Calculated properties

methylated a-SiO<sub>2</sub> (SiOCH model) with 2.8 Si-CH<sub>3</sub> and 1.4 OH per nm², reaction C-H* + RuO4 → C-(RuO4·H)* at a full inhibitor layer of butyltrihydroxysilane (bound by Si(nBu)(OH)3 → SiC4H11O3* + H*; 2.8 per nm²), slab cell with a surface area of 1.45 nm²
functional: HSE06-D3(BJ)//r2SCAN+rVV10
remark: not checked against measurements; an unconfirmed saddle; one patch of a glass that a learned potential made; the slab may have a lower form
transition-state energy (relative to the separated reactants): 0.93 eV
activation barrier (from the adsorbed state): 1.43 eV
shift of the transition-state energy by the inhibitor (inhibited less uninhibited surface, each at its best site): 0.33 eV

clean Ru(0001) surface, tricarbonyl(1,3-cyclohexadiene)ruthenium adsorbed on a full inhibitor layer of pyridine (bound by pyridine → pyridine*; 2.5 per nm²), slab cell with a surface area of 1.57 nm²
functional: transition-state theory on r2SCAN+rVV10
remark: not checked against measurements; it binds more strongly between the inhibitors; with estimated vibrations
Arrhenius activation energy of molecular desorption (250 °C): 0.61 eV
log10 of the prefactor of molecular desorption in s⁻¹ (250 °C): 18.1
log10 of the rate constant of molecular desorption in s⁻¹ (150 °C): 10.8
log10 of the rate constant of molecular desorption in s⁻¹ (250 °C): 12.2